Calculated properties

Sc₃Ni₂Ag (P4/mmm, #123) by r2SCAN meta-GGA => average DOS within approximately ±0.2 eV of the Fermi level 0.678 states/eV per atom
Ni₇Sn (P6̄m2, #187) by HSE06 hybrid DFT => average DOS within approximately ±0.2 eV of the Fermi level 0.292 states/eV per atom, spin polarization near the Fermi level -15.13 %, max. atomic spin moment ms 0.965 μB
Li₃SbSe₄ (I4/mmm, #139) by LAK => average DOS within approximately ±0.2 eV of the Fermi level 0.575 states/eV per atom
AgTeS₂ (Pmn2₁, #31), under 3 GPa by DFT (PBEsol) => average DOS within approximately ±0.2 eV of the Fermi level 0.260 states/eV per atom
LaNi₄Si (Cmmm, #65) by HSE06 hybrid DFT => average DOS within approximately ±0.2 eV of the Fermi level 0.404 states/eV per atom
NbCu₂Co (P4/mmm, #123) by HSE06 hybrid DFT => average DOS within approximately ±0.2 eV of the Fermi level 0.693 states/eV per atom, average electron speed at the Fermi level 4.982 10⁵ m/s
CaFe₂C₂ (I4/mmm, #139), under 6 GPa by r²SCAN-L => average DOS within approximately ±0.2 eV of the Fermi level 0.565 states/eV per atom
VAg₃ (Pm3̄m, #221) by r2SCAN meta-GGA => average DOS within approximately ±0.2 eV of the Fermi level 0.507 states/eV per atom, average electron speed at the Fermi level 3.887 10⁵ m/s, spin polarization near the Fermi level 26.10 %, max. atomic spin moment ms 2.798 μB
VF₃Cl (Pm3̄m, #221) by DFT-LDA (remark: doubtful: the run may have ended in a false, metastable or unconverged electronic or spin state) => average DOS within approximately ±0.2 eV of the Fermi level 1.036 states/eV per atom, spin polarization near the Fermi level 96.90 %
V4RhPt (F-43m) by TM => average DOS within approximately ±0.2 eV of the Fermi level 0.893 states/eV per atom
GdAu₂Ge₂ (I4/mmm, #139) by r2SCAN meta-GGA => average DOS within approximately ±0.2 eV of the Fermi level 0.256 states/eV per atom, spin polarization near the Fermi level -8.45 %, max. atomic spin moment ms 6.795 μB
Ti₄IrNi₃ (R3̄m, #166) by DFT (PBEsol) => average DOS within approximately ±0.2 eV of the Fermi level 1.224 states/eV per atom